- gaseous GaH2(PH3)⁻, anion of: dihydrido(phosphine)gallium: ωB97M-V//ωB97X-D3(BJ) ground-state spin multiplicity (2S + 1) 1
- ZrO$_{2}$, tetragonal, S.G. P42/nmc, 6.25% of cation sites occupied by Ge, clamped to the polar phase's (001) plane at 0% biaxial strain, in its own lowest orientation, one quasi-random Zr30Ge2O64 cell: r²SCAN+rVV10 (remark: this method missed its lab check) mean static k value at fixed strain 39.2, strain-clamped static relative permittivity normal to the film, fourfold axis perpendicular to the film normal 48.7, lowest principal low-frequency permittivity at constant strain, electronic plus ionic 18.2, intermediate principal static dielectric constant (strain-clamped) 48.7, largest eigenvalue of the static dielectric tensor at fixed strain 50.8
- Si in place of one N atom 0.8 Å below the N-terminated ε-TaN(10-11) surface, Si relaxes off the site: rev-vdW-DF2 perpendicular height of silicon measured from the outermost atoms of the clean surface 0.35 Å, Δr(Si) relative to the lattice site 1.35 Å, d$_{min}$(Si–N) 1.92 Å, Bader charge on Si -0.10 e, greatest distance moved by a host atom 0.26 Å
- gas-phase dissociative ionization e⁻ + PtMe2(cod) → PtMe2 + cod⁺ + 2 e⁻, cod: 1,5-cyclooctadiene: B2GP-PLYP-D3(BJ)//ωB97X-D3(BJ) (remark: not checked against measurements) thermodynamic threshold energy at 0 K 11.21 eV
- Mo(110) with one threefold-site O atom per two top-layer Mo atoms (2×1 periodicity), surface Mo atom (bonded to 2 O and 10 Mo, and to N of the adsorbate; 1.1 Å below the adsorbate-free surface's top heavy atom) beside intact adsorbed Hf(NMe2)4, coverage 0.89 per nm²: r²SCAN ΔSCF on r²SCAN+rVV10 geometries (remark: its lab check passed, but had no case like this; partly dissociated, with a bond stretched by over 18%; at best metastable, as a reacted form is lower) Mo 3d5/2 binding energy (referenced to the Fermi level, calibrated to one measured line) 228.36 eV, Mo 3d5/2 relative binding energy (substrate line set to zero) 0.47 eV, initial-state contribution to the substrate-referenced molybdenum 3d5/2 binding-energy shift 0.51 eV, Mo 3d5/2 final-state shift vs. the substrate line -0.04 eV
- hydrolytic Si–N scission mediated by aqueous HF in a SiF$_{3}$-N(SiH$_{3}$)$_{2}$ cluster representing silicon nitride, 3 further explicit waters, etchant at 1 mol/L, associative path: ωB97M-V/SMD//B3LYP-D4 (remark: this method missed its lab check; a structure keeps a stray imaginary mode) E$_{el}$(INT3, adduct) − E$_{el}$(separated reactants) -109.1 kJ/mol
- orthorhombic HfAl (space group Cmcm), migration of a lattice Hf atom into a neighboring V_Hf site, 3.28 Å jump with fractional vector 0.5, 0.17, 0.5: LAK + a wind-force scattering model (remark: the same calculation in r2SCAN missed its lab check; its sign is often wrong in transition metals) wind effective charge–resistivity product K for current along the hop direction (negative if the atom is pushed with the electrons) 22 μΩ-cm
- F_i in an amorphous-SiO$_{2}$ stack bounded by Ru(0001) electrodes, with 1.1 more O atoms per nm², 3.5 Å inside the electrode from interface 2, 10.5×10¹³ per cm²: HSE06 (remark: one site in one model; run without spin; only its sign was checked against measurements) electron barrier shift (positive for an increase in effective work function) -0.01 eV
- corundum (Al$_{2}$O$_{3}$), Ge$_{Al}$: r²SCAN germanium Bader net charge at a total defect charge of +1 2.56 e, germanium Bader net charge at a total defect charge of -1 1.36 e, germanium Bader net charge at a total defect charge of -2 0.74 e, germanium Bader net charge at a total defect charge of -3 0.06 e
- gaseous LuCl, name: lutetium monochloride: ωB97M-V//ωB97X-D3(BJ) (remark: not checked against measurements; includes a large, rough spin-orbit shift; more diffuse functions might bind the anion more) EA_ad 0.18 eV, anion vertical detachment energy 0.19 eV
- amorphous In-Zn oxide (In:Zn = 1:3), Zn atom (neighbours O at 2.06, 2.06, 2.07, 2.11 and 2.12 Å; H at 2.13 Å; nearest metal Zn at 2.77 Å; 2.13 Å from the defect) at interstitial H (charge 0; as H on metal; nearest metals Zn at 1.7 Å, Zn at 2.1 Å, Zn at 2.8 Å, Zn at 3.0 Å and Zn at 3.1 Å): r²SCAN (remark: a learned potential made the glass; the structure isn't a minimum in HSE06; the isotropic part lacks core polarization; this form is never the stable one in HSE06) Fermi contact term a$_{iso}$ for ⁶⁷Zn -19.1 MHz, principal ⁶⁷Zn hyperfine coupling constant of smallest magnitude -15.8 MHz, zinc-67 principal hyperfine parameter A of intermediate magnitude -19.5 MHz, largest-magnitude principal value of the ⁶⁷Zn hyperfine tensor -21.9 MHz
- SrIrO$_{3}$/t-PbZr$_{0.5}$Ti$_{0.5}$O$_{3}$ (P4mm)/SrIrO$_{3}$ (001) junction with SrO-terminated electrodes at zero bias (short circuit), 17 cation planes thick, ending in (Zr,Ti)O2, ordered alloy, cubic perovskite SrIrO3 strained to fit the film, abrupt single-domain model: PBEsol with a finer k-mesh on r²SCAN+rVV10 geometries (remark: the same calculation in HSE06 missed its lab check; sensitive to spin; a band edge is near the Fermi level in r2SCAN+rVV10, so carriers may spill into the film) φ$_{Bn}$ at the interface where P points from the electrode into the film 1.89 eV, n-type Schottky barrier with polarisation pointing towards the interface -0.04 eV, hole Schottky barrier height with polarization pointing away from the interface 0.54 eV, p-type Schottky barrier with polarisation pointing towards the interface 2.47 eV
- Zr3Al (space group Pm-3m), r2SCAN structure: PBEsol areal ballistic conductance for transport normal to the (001) plane 0.511 ×10¹⁵ S/m², areal ballistic conductance for transport normal to the (110) plane 0.511 ×10¹⁵ S/m², areal ballistic conductance for transport normal to the (111) plane 0.491 ×10¹⁵ S/m²
- a-SiO$_{2}$ slab with 4.1 surface OH per nm², reaction O-H* + HfCp2Me2 → O-Hf(C5H5)2Me* + CH4 (HfCp2Me2 = bis(cyclopentadienyl)dimethylhafnium) at a full inhibitor layer of (dimethylamino)trimethylsilane (bound by SiMe3(NMe2) + H* → SiC3H9* + C2H7N; 2.8 per nm²), less one molecule per cell,, 1.45 nm² cell: optB88-vdW//r²SCAN+rVV10 (remark: not checked against measurements; one patch of a glass that a learned potential made; the slab has a lower form) E$_{TS}$ − E(separated reactants) 0.07 eV, surface reaction barrier starting from the adsorbed state 1.10 eV, shift of the transition-state energy by the inhibitor, inhibited less uninhibited surface, each at its best site 1.12 eV, ΔE, separated reactants → adsorbed products -1.94 eV, net reaction energy with reactants and products at infinite separation -1.82 eV
- amorphous InGaZnO$_{4}$ quenched at 3 K/ps, O atom (bonded to 3 In and 1 Ga at 1.85 to 2.30 Å), defect-free, quenched sample 8: r²SCAN with semicore states (remark: such values missed their lab check; a learned potential made the glass) nuclear quadrupole coupling constant C_Q of ¹⁷O -3.19 MHz
- amorphous In-Ga-Zn oxide (In:Ga:Zn = 1:1:4), O atom (neighbours In at 2.05 Å (which has 4 O), In at 2.25 Å (6 O), In at 2.27 Å (6 O), Zn at 2.28 Å (4 O); 1.96 Å from the defect) at an O vacancy (charge +2; the missing O was bonded to 1 In and 3 Zn; nearest metals Zn at 1.9 Å, Zn at 2.1 Å, In at 2.2 Å, Zn at 2.5 Å and Zn at 3.6 Å), 1 eV broadening, energy scale calibrated to ZnO's measured peak: r²SCAN with a full core hole (remark: not checked against measurements; a learned potential made the glass) X-ray absorption cross-section σ at O K-edge peak 1 of 2 1.02 Mb, X-ray absorption cross-section σ at the 2nd of 2 O K-edge peaks 0.63 Mb
- SnS-structured monolayer GeSe, in a form with no polar shift, on the polar form's lattice: LDA (remark: not checked against measurements) energy difference ΔE relative to the polar phase 28.07 meV per 4-atom cell
- hexagonal NbSi$_{2}$ (space group P6$_{2}$22), 0.2 at.% excess Nb: RPBE + transition-state theory with r²SCAN vibrations (remark: the same calculation in r2SCAN missed its lab check on diffusion in compounds; a lower path may exist) E$_{a}$ of the formula-unit net-transport diffusivity (not tracer) at 300 °C, ∥ c 1.96 eV, common logarithm of the c-axis net-transport diffusivity (not the tracer value) of whole formula units in cm²/s at 100 °C -29.3, common logarithm of the c-axis net-transport diffusivity (not the tracer value) of whole formula units in cm²/s at 300 °C -20.0, common logarithm of the c-axis net-transport diffusivity (not the tracer value) of whole formula units in cm²/s at 400 °C -17.5
- OH-covered Cu$_{2}$O(100) (5.6 bridging OH per nm²), a model for native Cu oxide, reaction O-H* + MoCl5 → O-MoCl4* + HCl at a full inhibitor layer of ethanol (bound by EtOH + OH* → C2H5O* + H2O; 5.6 per nm²), less one molecule per cell,, 1.43 nm² cell: HSE06-D3(BJ)//r²SCAN+rVV10 (remark: not checked against measurements; its electronic state is in doubt; the separated products may be too high) net reaction energy with reactants and products at infinite separation -1.11 eV
- gas-phase reaction CH3CH(CH3)NC(CH3)NC(CH3)CH3 → CH3C(CH3)NC(CH3)NH + CH3CHCH2: ωB97M-V//PBE0-D3(BJ) (remark: this method missed its lab check on main-group barriers) one-step enthalpy of activation, 298 K 281.5 kJ/mol
- Ga at the Σ9 (221)[1-10] symmetric tilt grain boundary in fcc Ag, one solute atom per 0.76 nm²: r²SCAN (remark: this method missed its lab check) minimum segregation energy over all sites, relative to a substitutional site in bulk Ag (negative if bound) -0.20 eV
- 2H-AlN, Na$_{Al}$, in its lowest form at each charge: DD-r²SCAN (remark: not checked against measurements) P$_{min}$ (q = 0), lowest principal value of the elastic dipole tensor P$_{ij}$ (P > 0 for expansion) 12.5 eV, second-largest principal component of the elastic dipole tensor for charge state 0 (positive if the defect expands the lattice) 13.5 eV, largest principal value of the elastic dipole tensor in charge state 0 (positive for lattice expansion) 13.7 eV
- interstitial F in amorphous In-Ga-Zn oxide (In:Ga:Zn = 10:1:1), mean over 3 sites with 2 In around the defect's anion, Fermi level at the conduction band minimum, against ½F2: HSE06 (remark: a learned potential made the glass; not checked against measurements) charged-state formation energy (q = -1) -2.87 eV
- polar orthorhombic (Pca21) Hf0.5Zr0.5O2 with Sc on 6.25% of the cation sites and compensating vacancies on 1.56% of the O sites, (111) film at -2% biaxial strain, one quasi-random Hf15Zr15Sc2O63 cell, uniform polarization reversal with the polar and spacer layers swapping roles: PBEsol (remark: the same calculation in r2SCAN+rVV10 missed its lab check; real films switch at far lower fields) intrinsic coercive field from the maximum slope of the switching path, forward 9.6 MV/cm, theoretical intrinsic coercivity from the steepest slope of the polarization-reversal path, backward 8.2 MV/cm
- monoclinic ZrO$_{2}$($\bar{1}$11) hydroxylated to 4.5 bridged OH groups/nm², C atom (in C3H7Cl2Si; bonded to 2 H, C and Si) of reacted Si(nPr)Cl3 (split into C3H7Cl2Si (on O and Zr) and Cl (on Zr)), coverage 0.75 per nm²: r²SCAN ΔSCF on r²SCAN+rVV10 geometries (remark: its lab check passed, but had no case like this; other products may be lower) C 1s core ionization energy (relative to the vacuum level of the surface with no adsorbate, calibrated using one experimental peak) 288.52 eV
- clean TiN(100), reaction [C4H9S]* + HfCl4 → Cl* + [C4H9S]HfCl3 at a full inhibitor layer of butanethiol (bound by BuSH → C4H9S* + ½ H2; 5.6 per nm²), 1.78 nm² cell: optB88-vdW//r²SCAN+rVV10 (remark: not checked against measurements; in the adsorbed product the ligand only bridges to the surface; other bonds change too; the reference layer relaxed to a lower form) ΔE, separated reactants → adsorbed products 0.32 eV
- the aqueous oxidation of the Si-Si bond of SiH(OH)-Si on an edge of a ten-atom cage cut from silicon and capped with H, as on a (100) face (a cluster model of silicon) by HO2⁻, 3 further explicit waters, etchant at 1 mol/L, multistep oxidation: ωB97M-V/SMD//B3LYP-D4 (remark: this method missed its lab check) overall free-energy barrier ΔG‡ (25 °C, largest climb from the reactants or any earlier minimum) 38.4 kJ/mol, log10(k$_{Eyring}$/s⁻¹) per bond at 25 °C with 1 mol/L etchant 6.1, log_10 of the per-bond second-order Eyring rate constant (M⁻¹ s⁻¹) at 25 °C in the dilute limit 8.8
- CH$_{3}$N* → CH$_{2}$N* + H* step on the Al-terminated γ-TiAl(110) slab: harmonic transition-state theory on RPBE//rev-vdW-DF2 log10(k$_{1}$/s⁻¹), forward step, T = 200 °C 2.1, log10(k$_{1}$/s⁻¹), forward step, T = 300 °C 3.8, log10(k$_{1}$/s⁻¹), forward step, T = 400 °C 5.0, log₁₀(k_−1/s⁻¹), reverse step, per site with θ = 1 for each reacting adsorbate, T = 300 °C 3.3
- the gas-phase reaction Sc(OiPr)3 + H2O → Sc(OH)(OiPr)2 + iPrOH: ωB97M-V//PBE0-D3(BJ) (remark: not checked against measurements; the saddle lies below the separated products; the reactants first form a complex; the barrier from the reactants' complex may be much higher) apparent enthalpy barrier of the single step at 298 K, relative to infinitely separated reactants -74.3 kJ/mol, ΔG‡ (298 K, 1 bar), one step, relative to separated reactants -19 kJ/mol, ΔG‡ (500 K, 1 bar), one step, relative to separated reactants 19 kJ/mol, ΔG‡ (700 K, 1 bar), one step, relative to separated reactants 56 kJ/mol
- otherwise H-saturated Si(110), reaction Ge2H6(g) → Ge2H5* + H* (dissociative adsorption) at two top atoms that surface each other across a trough (bare Si and bare Si), 1.25 nm² cell: transition-state theory on r²SCAN+rVV10 (remark: this method missed its lab check on barriers; a barrierless path may exist) log10 r (r in s⁻¹ per free site), from the gas phase at 1 Torr and 400 °C 2.8, log10 r (r in s⁻¹ per free site), from the gas phase at 1 Torr and 600 °C 2.5, log10 r (r in s⁻¹ per free site), from the gas phase at 1 Torr and 800 °C 2.4, log10 r (r in s⁻¹ per free site), from the gas phase at 1 Torr and 1000 °C 2.3, log10 of the rate constant in s⁻¹ from the adsorbed state at 400 °C 12.0, log10 of the rate constant in s⁻¹ from the adsorbed state at 600 °C 12.1
- C$_{2}$H$_{2}$* → 2 CH* step on Rh(111) bearing an adlayer of 3.0 CHC/nm², 1.01 nm² cell: rev-vdW-DF2 length of the breaking C-C bond at the TS 2.29 Å, magnitude of the imaginary frequency at the transition state in the rigid-slab approximation 249 cm^-1, net Bader charge on the adsorbate in the activated complex -0.46 e, ZPE difference between transition state and initial state -0.06 eV
- hcp Ru Σ7 (21$\bar{3}$0)[0001] symmetrical tilt grain boundary with Mo impurity, one solute atom per 0.61 nm²: r²SCAN (remark: not checked against measurements; the host has moments that may be an artifact) E$_{seg}$^FS (substitutional site in bulk Ru → as-cleaved surface site, negative = bound) -0.09 eV